{"compound": "Cd2Nb2O7", "space_group": "C2/m", "method": "rMS-RPBEl", "me* [m₀]": 1.39}